Computed values

According to vdW-DF-C09, Ca2O3SSr2 (Imm2, #44) (remark: doubtful: the cell and its end members may not have kept one structure) has an energy of mixing ΔE_mix (reference states: SrCaO2 and SrCaS2, both in space group I41/amd) of 177.6 meV atom⁻¹.